Simulation summary

We ran r²SCAN on the Si_Al defect in Ti₃ZnAl intermetallic in C2/c (1 in 6) and found that its a-axis lattice constant is 3.971 Å, its lattice parameter b is 20.09 Å, its lattice parameter c is 3.972 Å, its mean dopant–neighbour distance over the 12 closest atoms is 2.783 Å and its ΔV/V (per-atom volumes) is -0.753 %. We ran MACE-MPA-0 (machine-learned potential) on MnMoP₂ (manganese molybdenum phosphide) in P6₃/mmc and found that its bulk modulus B0 is 169 GPa.